Computed values

1. TaNi2In in Fm-3m: GGA-PBEsol bulk modulus K 196 GPa
2. Ag8SF6 in R-3: GGA-PBEsol average volume per atom 16 Å3/atom
3. LuAlBr4Cl2 in C2: r²SCAN0 theoretical electronic band gap 6.2 eV
4. CuSiSbS in R3m, #160, at the lattice parameters of CuSiAsS: HSE06 theoretical electronic band gap 0.9 eV